DFT results

Na3LuH2Si2O8 (P-1) by a learned potential, Reuss's bound at 300 K, on a structure that the potential relaxed and DFT didn't => bulk modulus in the Reuss approximation at room temperature computed with a machine-learned force field 72.6 GPa
YbCuAs (P6₃/mmc) by PET-OMat, Reuss's bound at 300 K (on a structure that the potential relaxed and DFT didn't) => bulk modulus in the Reuss approximation at room temperature computed with a machine-learned force field 88 GPa
AgZn₃ (P6₃/mmc) by PET-OMAD, Reuss's bound at 300 K (on a structure that the potential relaxed and DFT didn't) => bulk modulus in the Reuss approximation at room temperature computed with a machine-learned force field 92 GPa
Be₃B₂N (P-6m2) by a learned potential, Reuss's bound at 300 K, on a structure that the potential relaxed and DFT didn't => bulk modulus in the Reuss approximation at room temperature computed with a machine-learned force field 190.1 GPa
Zr₃Ti₂NiSb₃ (P6₃/mcm) by a learned potential, Reuss's bound at 300 K, on a structure that the potential relaxed and DFT didn't => bulk modulus in the Reuss approximation at room temperature computed with a machine-learned force field 124.8 GPa
YC (Pnma) by a learned potential, Reuss's bound at 300 K, on a structure that the potential relaxed and DFT didn't => bulk modulus in the Reuss approximation at room temperature computed with a machine-learned force field 123.5 GPa
CeLuCo₄ (F-43m) by a learned potential, Reuss's bound at 300 K, on a structure that the potential relaxed and DFT didn't => bulk modulus in the Reuss approximation at room temperature computed with a machine-learned force field 97.4 GPa
BaTb₂MgO₅ (Immm) by a learned potential, Reuss's bound at 300 K, on a structure that the potential relaxed and DFT didn't => bulk modulus in the Reuss approximation at room temperature computed with a machine-learned force field 130.1 GPa
Rb₄BeP₂ (R-3m) by PET-OMAD, Reuss's bound at 300 K (on a structure that the potential relaxed and DFT didn't) => bulk modulus in the Reuss approximation at room temperature computed with a machine-learned force field 14 GPa
LaTe (Fm-3m) by PET-OMat, Reuss's bound at 300 K, on a structure that the potential relaxed and DFT didn't => bulk modulus in the Reuss approximation at room temperature computed with a machine-learned force field 50.9 GPa [measured: bulk modulus = 60.6 GPa]
NaYCu₂O₄ (P4/mmm) by a learned potential, Reuss's bound at 300 K, on a structure that the potential relaxed and DFT didn't => bulk modulus in the Reuss approximation at room temperature computed with a machine-learned force field 85 GPa
Dy₂NiAs₂ (P6₃/mmc) by PET-OMat, Reuss's bound at 300 K (on a structure that the potential relaxed and DFT didn't) => bulk modulus in the Reuss approximation at room temperature computed with a machine-learned force field 90 GPa
HfTiC₂ (R-3m) by PET-OMAD, Reuss's bound at 300 K (on a structure that the potential relaxed and DFT didn't) => bulk modulus in the Reuss approximation at room temperature computed with a machine-learned force field 230 GPa
ErGa₂ (Imma) by a learned potential, Reuss's bound at 300 K, on a structure that the potential relaxed and DFT didn't => bulk modulus in the Reuss approximation at room temperature computed with a machine-learned force field 78.2 GPa
Ti₂PbC (P6₃/mmc) by a learned potential, Reuss's bound at 300 K, on a structure that the potential relaxed and DFT didn't => bulk modulus in the Reuss approximation at room temperature computed with a machine-learned force field 126.9 GPa
BaPt4Sb12 (Im-3) by a learned potential, Reuss's bound at 300 K, on a structure that the potential relaxed and DFT didn't => bulk modulus in the Reuss approximation at room temperature computed with a machine-learned force field 85.2 GPa
LuZn₁₂ (I4/mmm) by a learned potential, Reuss's bound at 300 K, on a structure that the potential relaxed and DFT didn't => bulk modulus in the Reuss approximation at room temperature computed with a machine-learned force field 78.9 GPa
NaCdBi (F-43m) by PET-OMAD, Reuss's bound at 300 K (on a structure that the potential relaxed and DFT didn't) => bulk modulus in the Reuss approximation at room temperature computed with a machine-learned force field 31 GPa
Y2Ag2Sn (P4/mbm) by a learned potential, Reuss's bound at 300 K, on a structure that the potential relaxed and DFT didn't => bulk modulus in the Reuss approximation at room temperature computed with a machine-learned force field 74.7 GPa
La₂Ru₃Si₅ (Ibam) by a learned potential, Reuss's bound at 300 K, on a structure that the potential relaxed and DFT didn't => bulk modulus in the Reuss approximation at room temperature computed with a machine-learned force field 150.1 GPa
SrNdBi₆ (Fm-3m) by PET-OMat, Reuss's bound at 300 K (on a structure that the potential relaxed and DFT didn't) => bulk modulus in the Reuss approximation at room temperature computed with a machine-learned force field 40 GPa
MgPd6SnB (P4/nmm) by a learned potential, Reuss's bound at 300 K, on a structure that the potential relaxed and DFT didn't => bulk modulus in the Reuss approximation at room temperature computed with a machine-learned force field 159.7 GPa
NiIn (Pm-3m) by a learned potential, Reuss's bound at 300 K, on a structure that the potential relaxed and DFT didn't => bulk modulus in the Reuss approximation at room temperature computed with a machine-learned force field 123.8 GPa
LaPO4 (Cmcm) by PET-OMat, Reuss's bound at 300 K (on a structure that the potential relaxed and DFT didn't) => bulk modulus in the Reuss approximation at room temperature computed with a machine-learned force field 90 GPa [measured: LaPO4 (monazite, P21/c): bulk modulus = 99 GPa]
ScNbGaC (P6₃mc) by PET-OMAD, Reuss's bound at 300 K (on a structure that the potential relaxed and DFT didn't) => bulk modulus in the Reuss approximation at room temperature computed with a machine-learned force field 118 GPa
BaCu4Sb12 (Im-3) by a learned potential, Reuss's bound at 300 K, on a structure that the potential relaxed and DFT didn't => bulk modulus in the Reuss approximation at room temperature computed with a machine-learned force field 63.2 GPa
ZnSiAs₂ (P-4m2) by PET-OMAD, Reuss's bound at 300 K (on a structure that the potential relaxed and DFT didn't) => bulk modulus in the Reuss approximation at room temperature computed with a machine-learned force field 70 GPa
Ir₃Zn₂Ge (P-3m1) by a learned potential, Reuss's bound at 300 K, on a structure that the potential relaxed and DFT didn't => bulk modulus in the Reuss approximation at room temperature computed with a machine-learned force field 227.1 GPa
ScPdSn (P-62c) by a learned potential, Reuss's bound at 300 K, on a structure that the potential relaxed and DFT didn't => bulk modulus in the Reuss approximation at room temperature computed with a machine-learned force field 111 GPa
TiMoP₄ (Cm) by PET-OMAD, Reuss's bound at 300 K (on a structure that the potential relaxed and DFT didn't) => bulk modulus in the Reuss approximation at room temperature computed with a machine-learned force field 141 GPa
ZrC (Fm-3m) by a learned potential, Reuss's bound at 300 K, on a structure that the potential relaxed and DFT didn't => bulk modulus in the Reuss approximation at room temperature computed with a machine-learned force field 232.6 GPa [measured: bulk modulus = 214.2 GPa (NaCl type (B1), 298 K, sample density 6.118 g/cm3)]
Zr₅Ir₃S (P6₃/mcm) by a learned potential, Reuss's bound at 300 K, on a structure that the potential relaxed and DFT didn't => bulk modulus in the Reuss approximation at room temperature computed with a machine-learned force field 167.6 GPa